Simulation summary

atomic carbon (one atom) on a freestanding monolayer h-BN nanosheet with a single B-site vacancy
functional: rev-vdW-DF2 on r²SCAN+rVV10 geometries
remark: r2SCAN+rVV10 missed the one such barrier measured; only between two bound sites, not for getting free; partly strain, at r2SCAN+rVV10's lattice constant
barrier to pass through the sheet from where it lands: 0.02 eV

one K atom on free-standing monolayer 1H-WSe2 with a vacancy of one W and all its six Se neighbours
functional: r²SCAN+rVV10
remark: not checked against measurements; the empty opening is metastable; leaving the opening costs more
barrier to pass through the sheet from where it lands: 0.86 eV

one Mo atom on free-standing monolayer 1T-SnS2 with one S vacancy in the upper face
functional: r²SCAN+rVV10
remark: not checked against measurements; from below, a trap on the path costs more to leave; the highest hop lies on one face, not in the crossing
barrier to pass through the sheet from where it lands (from above): 1.08 eV
barrier to pass through the sheet from where it lands (from below): 1.57 eV

one Cu atom on suspended graphene with a C mono-vacancy under 2% tensile biaxial strain
functional: HSE06+rVV10 on r²SCAN+rVV10 geometries
remark: not checked against measurements; assumes that the spin changes freely; leaving the opening costs more
barrier to pass through the sheet from where it lands: 1.27 eV

single Mo atom on freestanding monolayer 1H-WS$_{2}$ with one W and its six coordinating S atoms removed
functional: r²SCAN+rVV10
remark: not checked against measurements; the empty opening is metastable; assumes that the spin changes freely; leaving the opening costs more
barrier to pass through the sheet from where it lands: 0.34 eV

Cr adatom on a free-standing 1T-ZrS$_{2}$ monolayer with a nearest-neighbour S divacancy across the layer, one vacancy in the top and one in the bottom face
functional: RPBE on r²SCAN+rVV10 geometries
remark: not checked against measurements; the empty opening is metastable
barrier to pass through the sheet from where it lands: 1.15 eV

one Sn atom on free-standing pristine monolayer InSe
functional: r²SCAN+rVV10
remark: not checked against measurements
barrier to pass through the sheet from where it lands: 1.51 eV

individual Ti atom on a free-standing 1H-TaS$_{2}$ monolayer in which O occupies one S site of the upper S plane
functional: RPBE on rev-vdW-DF2 geometries
remark: not checked against measurements
barrier to pass through the sheet from where it lands (from above): 3.39 eV
barrier to pass through the sheet from where it lands (from below): 3.09 eV

single Na atom on freestanding 1H-MoSe$_{2}$ monolayer with two adjacent Se column vacancies (four Se atoms missing)
functional: r²SCAN+rVV10
remark: not checked against measurements
barrier to pass through the sheet from where it lands: 2.06 eV

one Sb atom on free-standing monolayer 1T-ZrS2 with two S vacancies, one in each face and as close as they can be
functional: HSE06+rVV10 on r²SCAN+rVV10 geometries
remark: not checked against measurements; may not be converged; the empty opening is metastable; leaving the opening costs more
barrier to pass through the sheet from where it lands: 1.85 eV

one Ti atom on a perfect InSe monolayer without a substrate
functional: RPBE on r²SCAN+rVV10 geometries
remark: not checked against measurements; a trap on the path costs more to leave; the highest hop lies on one face, not in the crossing; assumes that the spin changes freely
barrier to pass through the sheet from where it lands: 0.07 eV

single Bi atom on freestanding pristine monolayer MoS$_{2}$ in the 1H phase
functional: RPBE on r²SCAN+rVV10 geometries
remark: not checked against measurements; assumes that the spin changes freely
barrier to pass through the sheet from where it lands: 7.87 eV

single Fe atom on S-deficient freestanding monolayer 1T-TiS$_{2}$, one S atom removed from the top surface
functional: rev-vdW-DF2 on r²SCAN+rVV10 geometries
remark: not checked against measurements
barrier to pass through the sheet from where it lands (from above): 1.30 eV
barrier to pass through the sheet from where it lands (from below): 1.79 eV

one Re atom on free-standing pristine monolayer 1H-TaS2
functional: r²SCAN+rVV10 on rev-vdW-DF2 geometries
remark: not checked against measurements; noisy, as this method makes the sheet falsely magnetic
barrier to pass through the sheet from where it lands: 2.98 eV

single Ti atom on freestanding pristine monolayer WS$_{2}$ in the 1H phase
functional: RPBE on r²SCAN+rVV10 geometries
remark: not checked against measurements; a trap on the path costs more to leave; assumes that the spin changes freely
barrier to pass through the sheet from where it lands: 3.27 eV

one tin atom on an unsupported hexagonal BN monolayer with a 21.8° tilt boundary of five- and seven-membered rings, with N-N bonds
functional: HSE06+rVV10 on r²SCAN+rVV10 geometries
remark: not checked against measurements
barrier to pass through the sheet from where it lands (from above): 4.06 eV
barrier to pass through the sheet from where it lands (from below): 4.06 eV

one Cs atom on free-standing pristine monolayer h-BN
functional: rev-vdW-DF2 on r²SCAN+rVV10 geometries
remark: not checked against measurements
barrier to pass through the sheet from where it lands: 13.16 eV

single Fe atom on freestanding 1H-WS$_{2}$ monolayer with one S vacancy in the top S layer
functional: RPBE on r²SCAN+rVV10 geometries
remark: not checked against measurements
barrier to pass through the sheet from where it lands (from above): 4.20 eV
barrier to pass through the sheet from where it lands (from below): 2.45 eV

one copper atom on free-standing monolayer 1H-WSe$_{2}$ with one tungsten vacancy
functional: RPBE on r²SCAN+rVV10 geometries
remark: not checked against measurements; assumes that the spin changes freely; leaving the opening costs more
barrier to pass through the sheet from where it lands (from above): 0.14 eV
barrier to pass through the sheet from where it lands (from below): 0.14 eV

one Ga atom adsorbed on suspended graphene with an SW(55-77) defect
functional: RPBE on r²SCAN+rVV10 geometries
remark: not checked against measurements
barrier to pass through the sheet from where it lands: 5.45 eV

single Ag atom on S-deficient freestanding monolayer 1T-PtS$_{2}$, one S atom removed from the top surface
functional: RPBE on r²SCAN+rVV10 geometries
remark: not checked against measurements
barrier to pass through the sheet from where it lands (from above): 2.75 eV
barrier to pass through the sheet from where it lands (from below): 2.15 eV

one Cu atom on free-standing monolayer 1H-TaS2 with one Ta vacancy
functional: rev-vdW-DF2
remark: not checked against measurements; a trap on the path costs more to leave; leaving the opening costs more
barrier to pass through the sheet from where it lands: 0.01 eV

single Ag atom on freestanding pristine monolayer WS$_{2}$ in the 1H phase
functional: HSE06+rVV10 on r²SCAN+rVV10 geometries
remark: not checked against measurements
barrier to pass through the sheet from where it lands: 7.22 eV

one Cs atom on free-standing graphene with a six-atom hole (one ring) whose 6 rim atoms are replaced by N
functional: HSE06+rVV10 on r²SCAN+rVV10 geometries
remark: not checked against measurements; leaving the opening costs more
barrier to pass through the sheet from where it lands: 0.45 eV